Calculated properties

r²SCAN+rVV10 gives RaPH (R3m) a density of states effective mass for electrons of 1.2 m0, an electron effective density of states (Nc) at 300 K of 3.2e+19 cm⁻³, an energy offset of the second conduction band from the first of 3.00 eV, a hole effective mass of 0.58 m0, a hole density-of-states effective mass of 1.1 m0 and a hole effective density of states (Nv) at 300 K of 2.7e+19 cm⁻³.
DFT-r2SCAN predicts that Fe3B (Cmcm) has an avg. Bader vol. (Fe) of 10.4 Å^3 and an avg. Bader vol. (B) of 8.6 Å^3.
r²SCAN+rVV10 predicts that Ba4As2Te (I41/amd) has an occupation n_5p per Ba atom of 6.0, an occupied Ba 5p band centre relative to the VBM of -13.44 eV, an occupation n_4s per As atom of 1.8, an occupied As 4s band centre relative to the VBM of -8.80 eV, an occupation n_4p per As atom of 5.0 and an occupied As 4p band centre relative to the VBM of -0.87 eV.
DFT-r2SCAN predicts that Ir$_{3}$V (Pmmn) has a σ$_{abs}$/V for a small spherical nanoparticle in water at λ = 400–700 nm of 5.5 μm²/μm³ and a σ$_{abs}$/V for a small spherical nanoparticle in water at λ = 700–1350 nm of 2.3 μm²/μm³.
DFT-r2SCAN gives NpPaLi$_{2}$O$_{6}$ (R-3) a Np-projected spin moment magnitude from a calculation with spin-orbit coupling of 1.64 μ_B and a total spin magnetization with SOC of 1.80 μB per formula unit.
DFT-HSE06 gives cesium trichlorocuprate(II) (C2/m) a computed direct gap E$_{g}$^dir of 2.46 eV. In experiments on CsCuCl3 (hexagonal, P6122), the optical gap is 2.2 eV (film, 298 K, direct, UV-Vis Tauc plot).
DFT-r2SCAN predicts that MnNiTe$_{6}$ (R-3) has a V$_{zz}$(Ni) of -0.57 ×10²¹ V/m², an EFG asymmetry (Ni) of 0.00, a Ni NQCC (absolute value) of 2.24 MHz, a highest-frequency Ni NQR line of 1.12 MHz, a V$_{zz}$(Mn) of 1.69 ×10²¹ V/m² and an EFG asymmetry (Mn) of 0.00.
DFT-r2SCAN gives SrCu2GaAl (Imm2) a plasma frequency of 5.13 eV, a v$_{F}$,rms of 6.89 ×10⁵ m/s, a ρ$_{0λ}$ product of 14.6 ×10⁻¹⁶ Ω m², a smallest intraband plasma frequency of 4.77 eV, a plasma frequency along the direction where it is highest of 5.52 eV and a ρ × λ (best axis) of 12.3 ×10⁻¹⁶ Ω m².
r²SCAN+rVV10 predicts that Bi$_{3}$YLa$_{2}$ (Immm) has an interband ε$_{2}$ at 3 eV of 13 and an interband ε$_{2}$ at 5 eV of 10.
DFT-r2SCAN predicts that Al$_{4}$PtLaGe$_{2}$ (R-3m) has a CIELAB lightness L* of 77, an a* of -1, a b* value of 3 and a chroma C* of 4.
DFT-r2SCAN gives PdRh$_{2}$La$_{2}$ (Immm) a formation enthalpy of -0.77 eV/atom.
r²SCAN+U+rVV10 gives Fe$_{2}$CuRbBr$_{8}$ (C2/m) a mean atomic volume of 31.1 Å³/atom.
DFT-r2SCAN predicts that Y2Cu (Pnma) has an occupation n_4d per Y atom of 2.2, an occupied Y 4d band center relative to the Fermi level of -1.33 eV, an occupation n_3d per Cu atom of 9.6 and an occupied Cu 3d band center relative to the Fermi level of -3.20 eV.
DFT-HSE06 gives HfCuTlSeS$_{2}$ (Cmcm) a computed direct gap E$_{g}$^dir of 1.44 eV, a computed band gap with SOC of 1.22 eV and a computed direct band gap with SOC of 1.42 eV.
DFT-r2SCAN predicts that Sn$_{4}$AgRh$_{3}$Sr$_{2}$ (P-4m2) has an occupation n_4d per Rh atom of 8.6, an occupied Rh 4d band center relative to the Fermi level of -2.20 eV, an occupation n_4d per Ag atom of 9.8, an occupied Ag 4d band center relative to the Fermi level of -5.48 eV, an occupation n_5s per Sn atom of 1.5 and an occupied Sn 5s band center relative to the Fermi level of -7.70 eV.
DFT-r2SCAN gives Al$_{2}$MnNb (P4/mmm) a V$_{zz}$(Nb) of 3.17 ×10²¹ V/m², an EFG asymmetry (Nb) of 0.00, a Nb NQCC (absolute value) of 24.5 MHz, a highest-frequency Nb NQR line of 4.09 MHz, a V$_{zz}$(Mn) of 4.71 ×10²¹ V/m² and an EFG asymmetry (Mn) of 0.00.